Simulation summary

1. Zr2PdN [Cmcm]: DFT-r2SCAN interband ε2 (0.5 eV) 39, interband ε2 (0.75 eV) 31, interband ε2 (1 eV) 28, interband ε2 (1.25 eV) 23, interband ε2 (1.5 eV) 21, interband ε2 (2 eV) 21
2. Ag$_{2}$GaAl$_{3}$ [P6$_{3}$/mmc, hexagonal]: DFT-r2SCAN interband ε2 (3 eV) 13, interband ε2 (5 eV) 2.5
3. Hf$_{3}$CoCu$_{2}$Al$_{3}$ [P$\bar{6}$2m, hexagonal]: DFT-r2SCAN interband ε2 (3 eV) 16, interband ε2 (5 eV) 8.7
4. BaTaTeO6 [P-31c]: DFT-r2SCAN interband ε2 (3 eV) 2.2, interband ε2 (5 eV) 0.95
5. Nb5Pd4Pt [P4/mmm]: DFT-r2SCAN interband ε2 (0.5 eV) 55, interband ε2 (0.75 eV) 43, interband ε2 (1 eV) 42, interband ε2 (1.25 eV) 44, interband ε2 (1.5 eV) 40, interband ε2 (2 eV) 24
6. Zr$_{4}$AlN$_{2}$ [Cmcm, orthorhombic]: DFT-r2SCAN interband ε2 (3 eV) 13, interband ε2 (5 eV) 7.5
7. Tb4RhIn [F-43m]: DFT-r2SCAN interband ε2 (3 eV) 13, interband ε2 (5 eV) 7.1
8. SrY2In3 [P4/mmm]: DFT-r2SCAN interband ε2 (3 eV) 9.8, interband ε2 (5 eV) 4.5
9. Ru$_{2}$GaAl [Fm$\bar{3}$m, cubic]: DFT-r2SCAN interband ε2 (3 eV) 12, interband ε2 (5 eV) 5.4
10. Ag$_{3}$Zn$_{4}$In [Pmma, orthorhombic]: DFT-r2SCAN interband ε2 (0.5 eV) 71, interband ε2 (0.75 eV) 32, interband ε2 (1 eV) 24, interband ε2 (1.25 eV) 28, interband ε2 (1.5 eV) 38, interband ε2 (2 eV) 25
11. NbCuZnAl [Pmmm, orthorhombic]: DFT-r2SCAN interband ε2 (0.5 eV) 22, interband ε2 (0.75 eV) 27, interband ε2 (1 eV) 25, interband ε2 (1.25 eV) 16, interband ε2 (1.5 eV) 12, interband ε2 (2 eV) 12
12. NiPt$_{2}$O$_{6}$ [P$\bar{3}$1m, trigonal]: r²SCAN+U interband ε2 (3 eV) 5.8, interband ε2 (5 eV) 8.7
13. Zn$_{2}$GaAl$_{4}$ [R$\bar{3}$m, rhombohedral]: DFT-r2SCAN interband ε2 (0.5 eV) 197, interband ε2 (0.75 eV) 92, interband ε2 (1 eV) 50, interband ε2 (1.25 eV) 42, interband ε2 (1.5 eV) 37, interband ε2 (2 eV) 31
14. Sr2Au7Bi [P-4m2]: DFT-r2SCAN interband ε2 (0.5 eV) 76, interband ε2 (0.75 eV) 49, interband ε2 (1 eV) 35, interband ε2 (1.25 eV) 25, interband ε2 (1.5 eV) 20, interband ε2 (2 eV) 13
15. U$_{2}$N$_{2}$Se [P$\bar{3}$m1, trigonal]: DFT-r2SCAN interband ε2 (0.5 eV) 18, interband ε2 (0.75 eV) 13, interband ε2 (1 eV) 12, interband ε2 (1.25 eV) 8.5, interband ε2 (1.5 eV) 5.9, interband ε2 (2 eV) 6.5
16. La$_{2}$RhAgBi$_{4}$ [P$\bar{4}$m2, tetragonal]: r²SCAN+rVV10 interband ε2 (0.5 eV) 100, interband ε2 (0.75 eV) 55, interband ε2 (1 eV) 24, interband ε2 (1.25 eV) 15, interband ε2 (1.5 eV) 12, interband ε2 (2 eV) 14
17. Y3Ir2Ge4 [C2/m]: DFT-r2SCAN interband ε2 (3 eV) 12, interband ε2 (5 eV) 11
18. Y$_{3}$CuIn$_{5}$ [P$\bar{6}$2m, hexagonal]: DFT-r2SCAN interband ε2 (0.5 eV) 65, interband ε2 (0.75 eV) 40, interband ε2 (1 eV) 28, interband ε2 (1.25 eV) 30, interband ε2 (1.5 eV) 23, interband ε2 (2 eV) 19
19. CaIr$_{2}$GaSi [P4/nmm, tetragonal]: DFT-r2SCAN interband ε2 (0.5 eV) 34, interband ε2 (0.75 eV) 49, interband ε2 (1 eV) 37, interband ε2 (1.25 eV) 27, interband ε2 (1.5 eV) 22, interband ε2 (2 eV) 21
20. TaCu$_{4}$Zn$_{5}$ [P4/mmm, tetragonal]: DFT-r2SCAN interband ε2 (0.5 eV) 120, interband ε2 (0.75 eV) 62, interband ε2 (1 eV) 33, interband ε2 (1.25 eV) 21, interband ε2 (1.5 eV) 12, interband ε2 (2 eV) 8.1
21. Nb$_{4}$Ru$_{4}$Ir$_{5}$ [I4/m, tetragonal]: DFT-r2SCAN interband ε2 (0.5 eV) 106, interband ε2 (0.75 eV) 66, interband ε2 (1 eV) 56, interband ε2 (1.25 eV) 45, interband ε2 (1.5 eV) 43, interband ε2 (2 eV) 41
22. La$_{3}$Rh$_{2}$(CN)$_{2}$N [I4/mmm, tetragonal]: DFT-r2SCAN interband ε2 (3 eV) 11, interband ε2 (5 eV) 7.4
23. Ti$_{3}$InCN [P$\bar{3}$m1, trigonal]: DFT-r2SCAN interband ε2 (3 eV) 12, interband ε2 (5 eV) 9.1
24. Sc5Pd4Ge6 [Immm]: DFT-r2SCAN interband ε2 (0.5 eV) 33, interband ε2 (0.75 eV) 29, interband ε2 (1 eV) 20, interband ε2 (1.25 eV) 18, interband ε2 (1.5 eV) 20, interband ε2 (2 eV) 22